Computed values

When Na interstitial at the (0001) I2 stacking fault in CdSe (P6$_{3}$mc, #186) (charge q = +1, vs. its ground-state bulk site on the polar fault's lower-energy side) is calculated with r²SCAN (VASP) (remark: not checked against measurements; uncertain by about 0.01 eV from the potential step across the fault), the defect site energy at a distance of 1.3 Å from the central plane of the fault in the cation-face direction (coordination: 4 Cd, 6 Se) is 0.285 eV, the site energy E$_{site}$ for a position adjacent to 4 Se and offset 1.3 Å from the middle of the fault toward the anion-polar face is 0.296 eV, the E$_{site}$ (2.2 Å from the fault midplane toward the cation face, neighbors: 4 Se) is 0.314 eV, the relative defect energy ΔE at a site with 4 cadmium and 6 selenium neighbours, 2.2 Å from the fault mid-plane on the anion-face side is 0.264 eV, the defect site energy at a distance of 5.2 Å from the central plane of the fault in the cation-face direction (coordination: 6 Se, 3 Cd) is 0.054 eV and the relative defect energy ΔE at a site with 6 selenium and 3 cadmium neighbours, 5.5 Å from the fault mid-plane on the anion-face side is 0.005 eV. We ran GGA-PBEsol on the solute Mo on the (111) surface of Ir (Fm-3m) (unreconstructed, with the B step (close-packed, with a triangular microfacet), on the vicinal (332) surface with terraces 12.5 Å wide, one Mo per 8.1 Å of step, relative to Mo in place of a top-layer Ir atom in the terrace's middle) (remark: not checked against measurements) and found that its site energy for substitution of a step-edge Ir atom is -0.07 eV, its site energy of the solute embedded in the lower terrace in place of a top-layer iridium atom at the step foot is -0.33 eV, its site energy as a step-attached adatom (extra Ir atom referenced to the bulk) is 0.86 eV and its relative energy of the adatom-on-terrace configuration (additional Ir atom taken at the bulk energy per atom) is 1.82 eV. We ran r²SCAN (VASP) on Li interstitial at the (111) ISF in InP (F$\bar{4}$3m, #216) (charge q = +1, vs. its ground-state bulk site on the polar fault's lower-energy side) (remark: not checked against measurements; uncertain by about 0.005 eV from the potential step across the fault) and found that its defect site energy at a distance of 11.6 Å from the central plane of the fault in the cation-face direction (coordination: 4 In, 6 P) is 0.518 eV and its relative defect energy ΔE at a site with 4 indium and 6 phosphorus neighbours, 12.5 Å from the fault mid-plane on the anion-face side is 0.550 eV. When W substituting for Sc at the (111) antiphase boundary in Al$_{3}$Sc (Pm$\bar{3}$m, #221) (shift vector (1/2)[1$\bar{1}$0], taking its bulk site as zero) is calculated with RPBE on rescaled r²SCAN geometries (VASP) (remark: not checked against measurements; the reference site may not be converged), the site energy ΔE with a coordination shell of 11 Al and 1 Sc, 1.2 Å from the central plane of the planar defect is -0.786 eV and the site energy at 3.5 Å from the fault center with 12 Al neighbors is -0.170 eV.